Computed values

r²SCAN on HSE06 geometries run on MgO (No. 225), Mg vacancy neighboring a Sc dopant on a Mg site, charge +2, spin 3/2, about C2v symmetry, nucleus: Sc with 6 O at 2.05 to 2.17 Å, part of the defect, 3.57 Å from the atom with the most spin (remark: transition-metal guests' couplings missed their lab check) finished: isotropic ⁴⁵Sc hyperfine coupling constant A_iso = -0.44 MHz, axial ⁴⁵Sc HFC parameter b (A_∥ = A_iso + 2b) = 0.15 MHz